DFT results

Task: estimate the r2SCAN + a Boltzmann size-effect model result for Ru2Si in #62 ((101) top surface, current in that plane and perpendicular to [010], single crystal with fully diffuse surfaces) (remark: not checked against measurements; its bulk resistivity comes from a calculation that missed its lab check).
Answer: film resistivity ρ at t = 5 nm, T = 295 K 66.9 micro-ohm cm, film resistivity ρ at t = 10 nm, T = 295 K 58.0 micro-ohm cm and film resistivity ρ at t = 20 nm, T = 295 K 53.8 micro-ohm cm

Q: What does RPBE give for V_Al in Al3Ru2 in #139 (remark: the same calculation in r2SCAN missed its lab check on diffusion in compounds; uses lower magnetic states in which it wasn't relaxed)?
A: The E_f,eff (300 °C, stoichiometric composition) is 2.01 eV.

Q: What does r2SCAN give for wurtzite GaN with 8.33% Gd on the cation sublattice ((0001) film at +1% biaxial strain, one quasi-random Ga44Gd4N48 cell) (remark: not checked against measurements)?
A: The lattice parameter a is 3.275 Å and the c-axis lattice constant is 5.199 Å.

Q: What does HSE06 give for In_Si in zircon-type hafnium silicate (remark: this charge state isn't settled)?
A: The nearest-neighbour In–O distance, charge state +3 is 1.95 Å, the distance of the In atom from the lattice site, charge +3 is 1.68 Å, the nearest-neighbour In–O distance, charge state +2 is 1.92 Å, the distance of the In atom from the lattice site, charge +2 is 1.41 Å, the nearest-neighbour In–O distance, charge state -1 is 1.94 Å and the distance of the In atom from the lattice site, charge -1 is 0.00 Å.

Q: What does RPBE give for a regular Si-N bond near the interface of nitrided SiO2 on Si(001) (1.5 Å into the amorphous SiO2 from interface 1, total charge 0, reaction: Si-N + H2 → Si-H + H-N) (remark: one path at one site in one model; may include a change elsewhere in the stack; the reactants have a lower arrangement; not checked against measurements)?
A: The forward activation energy is 1.86 eV and the energy change of the reaction (products minus reactants) is 0.13 eV.

Q: What does r2SCAN+rVV10 give for an inhibitor layer of methanethiol (bound by MeSH → CH3S* + ½ H2) on clean Mo(110) surface (1.54 nm² cell, 0.7 molecules per nm²) (remark: its electronic state is in doubt)?
A: The workfunction is 4.28 eV.

Task: estimate the r2SCAN-D4//ωB97X-D3(BJ) result for the gas-phase dissociative electron attachment e⁻ + SeH(SiMe3) → Se(SiMe3)⁻ + H (remark: not checked against measurements).
Answer: 0 K thermochemical limit for the reaction 0.82 eV

Q: What does r2SCAN+rVV10 give for Y-substituted Al0.83Sc0.17N in the layered hexagonal phase, kept flat, with Y at 4.17% cation-site occupancy (stress-free, one quasi-random Al38Sc8Y2N48 cell) (remark: not checked against measurements)?
A: The relative energy (wurtzite phase = 0) is 160.3 meV per formula unit.

Task: estimate the transition-state theory on rev-vdW-DF2//r2SCAN+rVV10 (no better than guessing on published processes) result for the initial uptake of Mo(C6H6)2 after the inhibitor aniline (100 Pa; a full layer wherever it stays) on bare W(110) versus amorphous Si3N4 with 4.3 NH2 and 4.3 NH per nm² (precursor at 10 Pa) (remark: this method missed its lab check on sticking probabilities; first steps on ideal surfaces, not a film's selectivity; one patch of a glass that a learned potential made; the limits are for a further step that takes 1 s or no time; the slab has a lower form; this approach missed its lab check on selectivity; uptake on Si3N4 may be too low; uptake on W(110) is rough).
Answer: lower limit of log10 of the uptake-rate ratio W(110)/Si3N4 at 150 °C 9.2, lower limit of log10 of the uptake-rate ratio W(110)/Si3N4 at 250 °C 7.5, lower limit of log10 of the uptake-rate ratio W(110)/Si3N4 at 350 °C 6.4, upper limit of the log10 uptake-rate ratio W(110)/Si3N4 at 150 °C 12.8, upper limit of the log10 uptake-rate ratio W(110)/Si3N4 at 250 °C 10.3 and upper limit of the log10 uptake-rate ratio W(110)/Si3N4 at 350 °C 8.6

Q: What does r2SCAN+rVV10 give for a free-standing (211) slab of antipolar orthorhombic (Pbca) HfO2 with 5 cation layers (indexed on a 10.0 × 5.2 × 5.0 Å cell, at +3% biaxial strain, bare) (remark: not checked against measurements)?
A: The mean cation–anion bond length in cation layer 1 (numbered from the higher-vacuum-level side) is 2.106 Å, the mean cation–anion bond length in cation layer 2 (numbered from the higher-vacuum-level side) is 2.153 Å, the mean cation–anion bond length in cation layer 3 (numbered from the higher-vacuum-level side) is 2.146 Å, the mean cation–anion bond length in cation layer 4 (numbered from the higher-vacuum-level side) is 2.132 Å and the mean cation–anion bond length in cation layer 5 (numbered from the higher-vacuum-level side) is 2.088 Å.

Q: What does HSEsol give for the V_O–V_In pair in IGZO in #10 (with its cations ordered, in its lowest form at each charge) (remark: the supercell may bias an open shell's anisotropy; not checked against measurements)?
A: The slope of the defect formation energy versus biaxial strain in the (001) plane (tensile positive) for charge state 0 is 44 meV/% and the strain derivative of the defect formation energy under uniaxial tension along [100], charge state 0 is 52 meV/%.

Task: estimate the r2SCAN+rVV10 result for an Al atom (bonded to 3 C, and to Si of the surface) of intact adsorbed AlEt3 on bare Si(100), with buckled dimers (p(2×2)) (coverage 0.85 per nm²) (remark: at best metastable, as a reacted form is lower).
Answer: length of the shortest aluminum–carbon bond 1.99 Å, longest Al–C bond length 2.03 Å, r(Al_ads–Si_surf) 2.56 Å and Δz above the uppermost heavy atom of the adsorbate-free surface 2.3 Å